Computed values

1. LaNi3B2 (P6/mmm): r²SCAN volume per atom 12 Å3/atom
2. orthorhombic ZnCl2, temperature: 300: Boltzmann equation in PET-MAD, on a structure that the potential relaxed and DFT didn't average phonon thermal conductivity at room temperature from Boltzmann transport with an ML potential 0.76 W/(m·K), MLIP-BTE lattice thermal conductivity κ_L in the best-conducting direction at room temperature 0.82 W/(m·K), Boltzmann-transport lattice thermal conductivity κ_l along the poorest-conducting direction at room temperature from a machine-learned force field 0.68 W/(m·K), lattice thermal conductivity anisotropy ratio κ_max/κ_min at room temperature (BTE, machine-learned potential) 1.21, κ_L,avg (300 K, isotopically pure, BTE, MLIP) 0.76 W/(m·K), mean relative phonon linewidth at room temperature (BTE, machine-learning potential) 4.0 %